Crystal & System & Functional & Remark & Result \\
\hline
the reaction MoOCl4* + AlH3* → AlH3Cl* + MoOCl3* on Mo(110) & - & harmonic transition-state theory on RPBE//rev-vdW-DF2 & the barrier may be far too high, as the path may not begin at the reactant's lowest pose; only an estimate, as no saddle converged & log10 k_fwd (s⁻¹ per site, unit coverages) at 200 °C 3.1; log10 k_fwd (s⁻¹ per site, unit coverages) at 300 °C 4.7; log10 k_fwd (s⁻¹ per site, unit coverages) at 400 °C 5.7 \\
reaction AlH(hfac)* → Al(hfac)* + H* on Ru(0001) & hfac: hexafluoroacetylacetonate & harmonic transition-state theory on rev-vdW-DF2 & this method missed its lab check on barriers & log10(k_1/s⁻¹), forward step, T = 200 °C 12.8; log10(k_1/s⁻¹), forward step, T = 300 °C 12.8; log10(k_1/s⁻¹), forward step, T = 400 °C 12.9; 300 °C reverse rate constant per site at unit coverages, log10(k/s⁻¹) 10.6 \\